Computed values

formula  space group  theory  remark  formation enthalpy [eV per atom]
AuAg<sub>3</sub>Ca<sub>4</sub>As<sub>4</sub>  Imm2  PBEsol  -  -0.79
Pt6Al2B  Fm-3m  PBEsol  -  -0.58
SnInNi<sub>2</sub>  Cmcm  PBEsol  -  -0.11
AgZnCo<sub>4</sub>Zr<sub>4</sub>  C2/m  HSE06  -  0.02
ZrSc<sub>4</sub>O<sub>4</sub>  I4/m  HSE06  doubtful: it includes the strain energy of another functional's geometry  -2.60
BaCaAs2  P-6m2  PBEsol  -  -1.08
RhPS  P2<sub>1</sub>3  SCAN  doubtful: it includes the strain energy of another functional's geometry  -0.87
KSe<sub>4</sub>S<sub>4</sub>  I-4  HSE06  -  -0.04
Ga<sub>3</sub>Pt<sub>2</sub>Y  P6/mmm  optB88-vdW  doubtful: it includes the strain energy of another functional's geometry  -0.74
PbRb<sub>2</sub>As<sub>2</sub>  Ibam  HSE06  -  -0.33
Al<sub>3</sub>V<sub>2</sub>  C2/m  optB86b-vdW  -  -0.23
Sr2CaI6  P-62m  MACE-MPA-0 (machine-learned potential)  -  -1.75
CaSr<sub>2</sub>Na<sub>3</sub>AsSb<sub>2</sub>  Amm2  r2SCAN+SOC  -  -1.02
AuNaGeSe<sub>2</sub>  P2/c  revTPSS  doubtful: it includes the strain energy of another functional's geometry  -0.37
Ti<sub>3</sub>PtTa<sub>2</sub>  R-3m  r²SCAN  -  -0.37
TaNb3Sn2  Amm2  SCAN+rVV10  -  -0.20